{"formula": "Ga3ScO6", "sg": "#146", "xc": "SevenNet-l3i5 (machine-learned potential)", "volume per atom [Å3/atom]": 10.5}
{"formula": "CuO", "sg": "#216", "xc": "MACE-MPA-0 (machine-learned potential)", "E_form [eV per atom]": -0.57, "experimental value": "CuO (monoclinic, C2/c): formation enthalpy -157.3 kJ/mol, or -0.8152 eV/atom"}
{"formula": "InBi5", "sg": "#189", "xc": "MACE-MPA-0 (machine-learned potential)", "remark": "without LO-TO splitting", "top zone-centre optical mode [1/cm]": 72}
{"formula": "Cd2Ta2O7", "sg": "#227", "xc": "DFT (PBEsol)", "E_form [eV per atom]": -2.29}